Simulation summary

We ran rigid-ion Morse (force field) on orthorhombic ZnNi4O5 [Immm] (-1.5% isotropic strain within the (001) plane) and found that its strain energy Es is 5.158 meV atom⁻¹ and its average in-plane stress (tensile positive) is -6.143 GPa.
When hexagonal Mo2HfN3 [P-6m2] (-1.2% isotropic strain within the (0001) plane) is calculated with PET-MAD-S 1.6 (machine-learned potential), the strain energy Es is 4.422 meV atom⁻¹ and the average in-plane stress (tensile positive) is -5.700 GPa.
When YMn3Nb3Ge6 [P6mm] (+0.8% biaxial strain in the (0001) plane) is calculated with MACE-MPA-0 (machine-learned potential), the strain energy Es is 1.679 meV atom⁻¹ and the average in-plane stress (tensile positive) is 1.913 GPa.
When cubic HgLiP [F-43m] (+1% isotropic strain within the (111) plane) is calculated with r2SCAN+D3(BJ), the strain energy Es is 1.467 meV atom⁻¹ and the average in-plane stress (tensile positive) is 1.266 GPa.
We ran DFT (PBEsol) on trigonal AlGaNP [P3m1] (ε_[11-20] = -1.2%, uniaxial) and found that its strain energy Es is 0.909 meV atom⁻¹ and its σ_uniaxial (tensile > 0) is -1.295 GPa.
When cubic SnAuLu [F-43m] (ε_[001] = -1.6%, uniaxial) is calculated with PET-OMAD-S (machine-learned potential), the strain energy Es is 1.953 meV atom⁻¹ and the σ_uniaxial (tensile > 0) is -1.644 GPa.
We ran DFT (PBE) on rhombohedral BiNaS2 [R-3m] (-0.8% isotropic strain within the (0001) plane) and found that its strain energy Es is 1.024 meV atom⁻¹ and its average in-plane stress (tensile positive) is -0.760 GPa.
We ran PET-MAD-S 1.6 (machine-learned potential) on monoclinic ordered ZnS0.6Se0.4 [Cm] (ε_[001] = +2%, uniaxial) and found that its strain energy Es is 2.698 meV atom⁻¹ and its σ_uniaxial (tensile > 0) is 2.132 GPa.